1. HfO2(011) [Pbca] covered by AgCoO2(0001) [P6_3/mmc]: r2SCAN+rVV10 with HSE06 band edges VBO (AgCoO2 − HfO2) 3.10 eV, CBO (AgCoO2 − HfO2) -0.11 eV